1. gas-phase ion-pair formation e⁻ + BH(iPr)2 → B(iPr)2⁺ + H⁻ + e⁻: CCSD(T)//ωB97X-D3(BJ) (remark: not checked against measurements) 0 K thermochemical threshold energy 9.46 eV
2. TS2 structure on the Ta–O cleavage pathway of TaO(OH)2-OTaO(OH)2 (a molecular model of Ta2O5) reacting with HF in water, 2 further explicit waters, etchant at 1 mol/L, a path on which the metal first binds the new group; at this point: Ta-O breaks: B3LYP-D4/C-PCM (remark: the vibrations don't confirm a saddle) Ta–O(leaving group) distance 3.349 Å, unsigned wavenumber of the imaginary mode 22 cm^-1